Computed values

1. PtCo2Pd5 in Pm: PW91 density of states within about 0.2 eV of the Fermi energy 1.056 states/eV per atom, spin polarisation near the Fermi level -56.15 %, largest atomic spin magnetic moment 2.037 μ_B
2. MoAl in Cmmm: rSCAN density of states within about 0.2 eV of the Fermi energy 0.511 states/eV per atom, average electron speed at the Fermi level 6.533 10⁵ m/s
3. Au3Sb4Sn2 in P-3m1: DFT (PBEsol) density of states within about 0.2 eV of the Fermi energy 0.387 states/eV per atom
4. AuPb4 in Ccce, started as Ccce: AM05 density of states within about 0.2 eV of the Fermi energy 0.500 states/eV per atom
5. C2Nb4PS in P-6m2, biaxial ε∥ = +2.4%, (0001) plane: DFT (PBE) density of states within about 0.2 eV of the Fermi energy 0.384 states/eV per atom, strain energy per atom 13.91 meV per atom, average of the two in-plane principal stresses (tension taken as positive) 6.814 GPa
6. Ge7Sn in Amm2: GFN1-xTB (tight binding) density of states within about 0.2 eV of the Fermi energy 0.032 states/eV per atom
7. Si4Ti3W in Pmmm: RPBE density of states within about 0.2 eV of the Fermi energy 0.543 states/eV per atom
8. Cd3Pt3Sn2 in Pm: DFT (PBEsol) density of states within about 0.2 eV of the Fermi energy 0.331 states/eV per atom